Computed values

Ti2Rh3(001) surface (I4/mmm, #139) (thickness t = 14.9 Å) was studied in HSE12, where its density of states within about 0.2 eV of the Fermi level equals 0.374 states/eV per atom.
CeCoSb2 (P4/nmm) was studied in r2SCAN+SOC (remark: doubtful), where its density of states within about 0.2 eV of the Fermi level equals 0.886 states/eV per atom, its largest spin moment on one atom equals 1.349 μB and its largest orbital moment on one atom, in size equals 0.235 μB.
In2GeSTe2 (I4mm, #107) was studied in SG4, where its density of states within about 0.2 eV of the Fermi level equals 0.482 states/eV per atom.
An ultrathin sheet of ZrNbSe4 (P2/m, #10) (1L) was studied in DFT-LDA, where its density of states within about 0.2 eV of the Fermi level equals 0.462 states/eV per atom.
Within HSE06 hybrid DFT, Ag5Cu (P4/mmm, #123) is found to have a density of states within about 0.2 eV of the Fermi level of 0.239 states/eV per atom.
Mo2CSi(11-20) surface (P-6m2, #187) (thickness t = 7.4 Å) was studied in HSE06 hybrid DFT, where its density of states within about 0.2 eV of the Fermi level equals 0.405 states/eV per atom.
TiPt5(100) surface (Cmmm, #65) (thickness t = 5.8 Å) was studied in AM05, where its density of states within about 0.2 eV of the Fermi level equals 0.727 states/eV per atom.
Within vdW-DF-cx, ScHfIrCu(110) surface (F-43m, #216) (thickness t = 9.1 Å) is found to have a density of states within about 0.2 eV of the Fermi level of 0.675 states/eV per atom.
PtNi3(10-10) surface (R-3m, #166) (thickness t = 5.3 Å) was studied in r2SCAN+rVV10, where its density of states within about 0.2 eV of the Fermi level equals 0.841 states/eV per atom, its spin polarisation near the Fermi level equals -60.35 % and its largest spin moment on one atom equals 1.129 μB.
Within HSE06 hybrid DFT, LaCoSi3 (I4mm, #107) is found to have a density of states within about 0.2 eV of the Fermi level of 0.280 states/eV per atom.
Ir3Pt(110) surface (P4/mmm, #123) (thickness t = 5.8 Å) was studied in r2SCAN meta-GGA, where its density of states within about 0.2 eV of the Fermi level equals 1.242 states/eV per atom.
Within HSEsol, La3Y2(10-11) surface (R-3m, #166) (thickness t = 9.3 Å) is found to have a density of states within about 0.2 eV of the Fermi level of 1.297 states/eV per atom.
Within vdW-DF-cx, BaRhIrSn2 (P4/nmm) is found to have a density of states within about 0.2 eV of the Fermi level of 0.751 states/eV per atom.
Ag8Ga (I4/mmm, #139) was studied in r2SCAN+SOC, where its density of states within about 0.2 eV of the Fermi level equals 0.260 states/eV per atom.
The (11-20) surface of Zr2ZnN (R-3m) (4.9 Å film) was studied in HISS+SOC, where its density of states within about 0.2 eV of the Fermi level equals 0.423 states/eV per atom.
TiV3(001) surface (Cmcm, #63) (thickness t = 10.5 Å) was studied in r2SCAN+rVV10, where its density of states within about 0.2 eV of the Fermi level equals 1.474 states/eV per atom.
Mn3Co3Si2(11-20) surface (R3m, #160) (thickness t = 7.9 Å) was studied in HSE06 hybrid DFT, where its density of states within about 0.2 eV of the Fermi level equals 0.195 states/eV per atom, its spin polarisation near the Fermi level equals 43.05 % and its largest spin moment on one atom equals 4.161 μB.
Within r2SCAN meta-GGA, Zr4N3(100) surface (I4/mmm, #139) (thickness t = 4.5 Å) is found to have a density of states within about 0.2 eV of the Fermi level of 0.464 states/eV per atom.
Within WC, Ti2RuRh (Fm-3m, #225) is found to have a density of states within about 0.2 eV of the Fermi level of 0.946 states/eV per atom and a mean Fermi velocity of 3.189 10⁵ m/s.
Within r2SCAN meta-GGA, a film, in (11-20) orientation, of Ag3Al (~9 Å thick, outermost Ag replaced by Zn) (remark: doubtful) is found to have a density of states within about 0.2 eV of the Fermi level of 0.191 states/eV per atom.
CoAg2Cu2 (I4/mmm, #139) was studied in GAM, where its density of states within about 0.2 eV of the Fermi level equals 0.756 states/eV per atom, its spin polarisation near the Fermi level equals -62.78 % and its largest spin moment on one atom equals 1.837 μB.
BaZnIn (C2/m) was studied in DFT-LDA, where its density of states within about 0.2 eV of the Fermi level equals 0.760 states/eV per atom.
Ti2Ni(101) surface (I4/mmm, #139) (thickness t = 14.2 Å) was studied in r2SCAN meta-GGA, where its density of states within about 0.2 eV of the Fermi level equals 0.880 states/eV per atom.
Within r2SCAN+SOC, BaRh2Zn2(100) surface (I4/mmm, #139) (thickness t = 9.0 Å) is found to have a density of states within about 0.2 eV of the Fermi level of 0.577 states/eV per atom.
Within rMS-RPBEl, Cu7Al3 (C2/m, #12) is found to have a density of states within about 0.2 eV of the Fermi level of 0.261 states/eV per atom.
The (10-10) surface of Cs2BiF6 (P-3m1) (11.2 Å film) was studied in DFT-LDA (remark: doubtful: the average over energy may be far from the value at the Fermi level itself, and can even change the other way), where its density of states within about 0.2 eV of the Fermi level equals 0.556 states/eV per atom.
Within r2SCAN+SOC, the (001) surface of ScPtIn2 (Cmcm) (3.8 Å film) is found to have a density of states within about 0.2 eV of the Fermi level of 1.345 states/eV per atom.
Within r2SCAN+SOC, BaZn2Al (R-3m, #166) is found to have a density of states within about 0.2 eV of the Fermi level of 0.601 states/eV per atom and a mean Fermi velocity of 5.262 10⁵ m/s.
MgRh3In2(10-10) surface (P-3m1, #164) (thickness t = 15.5 Å) was studied in r2SCAN meta-GGA, where its density of states within about 0.2 eV of the Fermi level equals 0.381 states/eV per atom.
Within HSE06 hybrid DFT, a film, in (100) orientation, of LaNiCuSi2 (roughly 8 angstroms thick, using the ordered phase's crystallographic axes, outermost copper atoms replaced by gold) is found to have a density of states within about 0.2 eV of the Fermi level of 0.441 states/eV per atom.
Within DFT-LDA, Au3Ge2(100) surface (P-1, #2) (thickness t = 9.8 Å) is found to have a density of states within about 0.2 eV of the Fermi level of 0.381 states/eV per atom.
TiAu4(100) surface (I4/m, #87) (thickness t = 6.5 Å) was studied in MS-B86bl, where its density of states within about 0.2 eV of the Fermi level equals 0.673 states/eV per atom.